First-principles data

Calculations on the Sr-In-Sn compound Sr2In3Sn2 (C2/m) with DFT-r2SCAN yield a unscreened plasma energy of free electrons of 4.30 eV, a least unscreened plasma energy over polarisations of 3.65 eV, a lowest plasmon of 11.33 eV, a plasmonic quality −ε1/ε2 at 633 nm of 0.42, a sunlight absorbed by an opaque piece of 34 % and a daylight through a 10 nm film of 23 %.
Calculations on the Sr-Mn-Pt-Sn compound Sr2MnPt4Sn3 (P-4m2) with DFT-r2SCAN yield a density of 10 g/cm³.
With DFT-r2SCAN, we obtain for HgNpGe2O8 (C2/m) a distance to the next valence band of its spin of 0.12 eV.
With DFT-r2SCAN, we obtain for MgThUO6 (magnesium thorium uranium oxide) (P-31c) an energy above hull of 77 meV/atom, a cohesive energy of 6.81 eV/atom, a density of 7.68 g/cm³ and a formation energy with spin-orbit coupling of -3.493 eV/atom.
With DFT-r2SCAN, we obtain for the Pt-Cu-Au compound Pt4Cu15Au (P4/mmm) a mean Bader basin volume (Pt) of 17.7 Å³, a mean Bader basin volume (Cu) of 10.9 Å³ and a mean Bader basin volume (Au) of 17.9 Å³.
With DFT-r2SCAN, we obtain for kröhnkite-type Na2Cd(SeO4)2·2H2O an energy above hull of 0.0 meV/atom, a cohesive energy of 3.63 eV/atom and a density of 3.62 g/cm³.
Calculations on calcium zirconium borate (R-3) with DFT-r2SCAN yield a quadrupole coupling size (Zr) of 14.5 MHz, a highest NQR line (Zr) of 4.36 MHz, a field gradient Vzz (B) of 2.73 ×10²¹ V/m², a field gradient's asymmetry (B) of 0.00, a quadrupole coupling size (B) of 2.68 MHz and a highest NQR line (B) of 1.34 MHz.
Calculations on the La-In-Bi compound La2In5Bi5 (C2/m) with r²SCAN+rVV10 yield a width of hyperbolic range of 0.00 eV and a mean interband ε2 from 800 to 2500 nm of 59.
With DFT-r2SCAN, we obtain for AgCrHfS4 (silver chromium hafnium sulfide) (Imma) a bulk over shear modulus of 2.91, a longitudinal sound speed of 4.68 km/s, a transverse sound speed of 2.27 km/s, a mean sound speed of 2.55 km/s, a Debye temperature of 278 K and a minimum lattice thermal conductivity of 0.69 W/(m K).
With DFT-r2SCAN, we obtain for NaSi2O4(OH)·H2O (Fdd2) a mean electron effective mass of 0.51 electron masses.
Calculations on NaHg2TcO4 (I-4m2) with DFT-HSE06 yield a calculated least direct gap of 2.02 eV, a calculated band gap with spin-orbit coupling of 2.03 eV and a calculated least direct gap with spin-orbit coupling of 2.04 eV.
Calculations on Ca2Sb2O6(O2) (P-1) with DFT-r2SCAN yield an elastic constant (C24) of -1.3 GPa, an elastic constant (C25) of 5.5 GPa, an elastic constant (C26) of -13.9 GPa, an elastic constant (C34) of 3.3 GPa, an elastic constant (C35) of 13.1 GPa and an elastic constant (C36) of 6.3 GPa.